Calculated properties

With r2SCAN+D3(BJ), we obtain for TiPt2SSe5 in P3m1 a unit-cell edge length a of 3.639 Å, a unit-cell edge length c of 16.65 Å, a ρ_calc of 7.524 g/cm3, a mean nearest-neighbor separation of 2.502 Å, a minimum first-shell coordination distance d_min of Pt of 2.420 Å and a longest center-to-vertex distance in the Pt coordination polyhedron of 2.496 Å.